DFT results

Calculations on Cl2 Cs1 Rb1 (space group R-3m) with PBE yield a bulk modulus K of 13 GPa.